DFT results

At the DFT (PBE) level, LiAsSe2 in Cc shows an average bond length from As to its 3 closest atoms of 2.477 angstrom.
At the PBE+D3(BJ) level, SbAsS$_3$ in Pmn2$_1$ shows an average bond length from As to its 3 closest atoms of 2.411 angstrom.
At the DFT (PBEsol) level, Li$_4$AsP$_3$Se$_8$ in Cm shows an average bond length from As to its 3 closest atoms of 2.490 angstrom and an average bond length from P to its 3 closest atoms of 2.355 angstrom.